Computed values

amorphous SiO2 surface with an OH density of 4.1 nm⁻², reaction O-H* + Hf(MeCp)2Me(OMe) → O-Hf(MeCp)2Me* + MeOH (Hf(MeCp)2Me(OMe) = methoxo(methyl)bis(methylcyclopentadienyl)hafnium) at a full inhibitor layer of (dimethylamino)trimethylsilane (bound by SiMe3(NMe2) + H* → SiC3H9* + C2H7N; 2.8 per nm²), less one molecule per cell,, 1.45 nm² periodic slab, gas held at 10 Pa by transition-state theory on ωB97M-V//r2SCAN+rVV10 (remark: not checked against measurements; one patch of a glass that a learned potential made; the separated products may be too high; the slab has a lower form; with estimated vibrations) => Arrhenius activation energy for desorption of the gaseous product at 250 °C 0.62 eV, log10 k_des (k_des in s⁻¹) for the gaseous product at 250 °C 10.7